1. ZrTi3Au4Al4 [C2/m]: DFT (PBEsol) (remark: doubtful: the cell and its end members may not have kept one structure) excess enthalpy over a mechanical mixture of P63/mmc TiAuAl and P63/mmc ZrAuAl 6.861 meV per atom